DFT results

## Cs3ErAs2 (cesium erbium arsenide) (Ia-3)
HSE06 results
remark: 4f levels left out
computed band gap Eg: 1.9 eV

## AlSiCN (Pmn21)
r²SCAN results
computed band gap Eg: 1.9 eV

## Re3As7 (rhenium arsenide) (Im-3m)
r2SCAN+rVV10 results
computed band gap Eg: 0.0 eV

## Co-Rh-Pd compound Co3Rh2Pd4 (R-3m)
r²SCAN results
bulk modulus B: 204 GPa

## Sc-Fe-In-Sn compound ScFe6In2Sn4 (P6/mmm)
r²SCAN results
average volume per atom: 17 Å³ per atom

## ZrW2O8 (P213), (210) surface
r2SCAN+rVV10 results
remark: a learned potential puts a cut that couldn't be used 0.22 J/m² lower
electron affinity Eea calculated with a semilocal XC functional: 4.44 eV
semilocal IP: 8.60 eV

## BaMg3Sb3 (barium magnesium antimonide) (P63/mmc), (0001) surface plane
r²SCAN results
γ_surf: 0.3 J/m2

## A15 V3Sb (Pm-3n)
PBEsol results
ΔHf: -0.3 eV per atom

## Ba16AcCu7TaTe7O48 (P4/m)
r2SCAN+U results
average volume per atom: 14 Å³ per atom

## Sr2SnSiN4 (P21)
r²SCAN results
computed band gap Eg: 2.8 eV

## Sr6HfO8 (strontium hafnium oxide) (Fm-3m), (111) surface plane
r²SCAN results
remark: on (111), C next to Sr, H to O, at a higher saddle than the lowest, with the bond at 1.48 Å
DFT-r2SCAN transition-state energy for bond cleavage in CH4: 0.16 eV

## defect chalcopyrite ZnAl2Se4, neutral Zn vacancy defect, Zn-rich
r2SCAN+rVV10 results
formation enthalpy: 3.7 eV

## Pt-In compound Pt3In2 (Pnma)
r²SCAN results
density: 14.67 g/cm^3
decomposition energy ΔEd (compound minus competing phases): 38 meV atom⁻¹
E_coh: 4.91 eV per atom
electronic DOS g(EF): 0.31 per eV per atom

## CsTi3Sb4Te (P6/mmm)
r2SCAN+rVV10 results
G: 18 GPa
elastic modulus: 45 GPa

## Fe3NiP3 (iron nickel phosphide) (Pnma), (001) surface plane
RPBE results
E_ads of OH (RPBE): -0.41 eV

## Be3(PO4)2 (C2/c)
HSE06 results
computed band gap Eg: 8.6 eV

## LiTi2Ta6Nb10C15S6 (P31m)
r²SCAN results
decomposition energy ΔEd (compound minus competing phases): 25 meV atom⁻¹
E_coh: 7.26 eV per atom
electronic DOS g(EF): 0.17 per eV per atom

## TlAgF2 (thallium silver fluoride) (Pnma)
HSE06 results
computed band gap Eg: 2.9 eV

## AcVO4 (actinium vanadium oxide) (Pnma), (110) surface plane
r2SCAN+rVV10 results
remark: perhaps lowered by a distortion
γ_surf: 0.9 J/m2

## SrY3GaS3 (strontium yttrium gallium sulfide) (Pm-3m)
r²SCAN results
average volume per atom: 24 Å³ per atom

## TaWReC2N (Amm2)
r²SCAN results
density: 15.71 g/cm^3
decomposition energy ΔEd (compound minus competing phases): 106 meV atom⁻¹
E_coh: 7.67 eV per atom
electronic DOS g(EF): 0.30 per eV per atom

## HgTeO3 (P-1)
r²SCAN results
ΔHf: -0.8 eV per atom
experiment: HgTeO3 (phase not stated): formation enthalpy = -441.62 kJ/mol, or -0.91542 eV/atom

## Li17MnTiTa17O36 (Cm)
r²SCAN results
bulk modulus B: 178 GPa

## Ga7Se10 (gallium selenide) (R32)
HSE06 results
computed band gap Eg: 2.5 eV

## Hf3InB5 (hafnium indium boride) (P-6m2)
PBEsol results
ΔHf: -0.9 eV per atom

## Cs-Ba compound Cs2Ba (P63/mmc), (10-11) surface plane
r2SCAN+rVV10 results
vacuum work function: 2.1 eV

## Sc2AsS (10-14) surface (R-3m)
r²SCAN results
Ead (intact NH3, r2SCAN): -0.94 eV

## Cs4Ta7Se14 (cesium tantalum selenide) (P63/m)
r²SCAN results
largest local moment: 0.28 μB
volume magnetization μ0M: 0.00 T
energy of the lowest non-ferromagnetic order relative to the ferromagnetic state: -1 meV per magnetic atom

## Ir3Si5 (iridium silicide) (P21/c)
r²SCAN results
total magnetic moment per atom: 0.0 μB per atom

## Ni21In14Sn5Sb2 (nickel indium tin antimonide) (P6/mmm)
r²SCAN results
density: 8.56 g/cm^3
decomposition energy ΔEd (compound minus competing phases): 40 meV atom⁻¹
E_coh: 3.84 eV per atom
electronic DOS g(EF): 0.57 per eV per atom

## Ba5Sr2O5(O2)2 (P-1)
r²SCAN results
G: 39 GPa
elastic modulus: 97 GPa

## CdV2O4(OH)2 (Pnma)
r2SCAN+U results
total magnetic moment per atom: 0.2 μB per atom